Simulation summary

In4S5 (R-3m) by r2SCAN+rVV10 → mass density 5.16 g/cm³, ΔE vs. competing phases 69 meV/atom, E_coh 3.56 eV/atom, density of states at the Fermi level 0.21 per eV per atom
La3SnO (Pm-3m) by r2SCAN+rVV10 → mean atomic volume 25.5 Å³ per atom